Computed values

YPtAl (P-62m, hexagonal)
functional: LAK
remark: doubtful: it includes the strain energy of another functional's geometry
formation energy: -1.21 eV/atom

wurtzite SiC
functional: PW91
remark: doubtful: it includes the strain energy of another functional's geometry
formation energy: -0.28 eV/atom
observed: SiC (cubic, beta, F-43m): formation enthalpy = -65.3 kJ/mol (298.15 K)

SrZrS2F2 (P4mm)
functional: SevenNet-0 (machine-learned potential)
formation energy: -2.48 eV/atom

CuGa2O4 (Fd-3m)
functional: DFT (PBE)
remark: not the ground state
formation energy: -1.38 eV/atom
observed: formation enthalpy = -1228 kJ/mol (298 K)

Ti4MoC2N3 (R3m)
functional: PET-MAD-S 1.6 (machine-learned potential)
formation energy: -1.36 eV/atom

NbVC2 (R-3m, rhombohedral)
functional: DFT (PBE)
formation energy: -0.52 eV/atom

TaNb3CB3 (R3m, rhombohedral)
functional: DFT (PBE)
formation energy: -0.62 eV/atom

InAlO3 (R3, rhombohedral)
functional: DFT (PBEsol)
remark: doubtful: it includes the strain energy of another functional's geometry
formation energy: -2.28 eV/atom

ordered Ga0.5In0.5YAs2 (P4/mmm, tetragonal)
functional: DFT (PBEsol)
formation energy: -0.68 eV/atom

ordered SnS0.25Se0.25Te1.5 (Pm, monoclinic)
functional: r²SCAN+rVV10
remark: doubtful: it includes the strain energy of another functional's geometry
formation energy: -0.18 eV/atom

InAgAu2Sn2 (Immm, orthorhombic)
functional: DFT (PBEsol)
formation energy: -0.12 eV/atom

VWSe2Te2 (P3m1, trigonal)
functional: DFT (PBE)
remark: doubtful: it includes the strain energy of another functional's geometry
formation energy: -0.36 eV/atom

LiNiSbO4 (Imma, orthorhombic)
functional: PBE+U
formation energy: -1.89 eV/atom

NbWReS6, 2D slab
functional: DFT (PBEsol)
remark: doubtful: it includes the strain energy of another functional's geometry
formation energy: -0.94 eV/atom

GaAlNAs (Cm, monoclinic), Cm order with 58% unlike pairs
functional: TPSS
remark: doubtful: it includes the strain energy of another functional's geometry
formation energy: -0.48 eV/atom

VSn3S8 (R-3m)
functional: DFT (r2SCAN)
remark: doubtful: it includes the strain energy of another functional's geometry
formation energy: -0.57 eV/atom

ordered Hf0.9Zr0.1 (P-6m2, hexagonal)
functional: DFT (PBEsol)
formation energy: 0.00 eV/atom

HfSiO4 (I-4m2)
functional: SevenNet-0 (machine-learned potential)
formation energy: -2.91 eV/atom
observed: HfSiO4 (hafnon (zircon structure), I41/amd): formation enthalpy = -2050.6 kJ/mol (298 K, drop solution calorimetry)

LaYAl2O6 (R32, rhombohedral)
functional: DFT (PBEsol)
remark: doubtful: it includes the strain energy of another functional's geometry
formation energy: -3.37 eV/atom

ordered Ga0.5Al0.5Sb0.75As0.25 (C2, monoclinic)
functional: PBE+D3
remark: doubtful: it includes the strain energy of another functional's geometry
formation energy: -0.20 eV/atom

La6MgInC2 (P4/mmm)
functional: AM05
formation energy: -0.17 eV/atom

ordered GaSe0.75S0.25 (P3m1, trigonal)
functional: PBE+D3
remark: doubtful: it includes the strain energy of another functional's geometry
formation energy: -0.63 eV/atom

Ba6N2PSb (P4/mmm, tetragonal)
functional: PET-OMat-S (machine-learned potential)
formation energy: -0.69 eV/atom

ordered Hg0.5Cd0.5S0.75Se0.25 (P3m1, trigonal)
functional: DFT (LDA)
formation energy: -0.44 eV/atom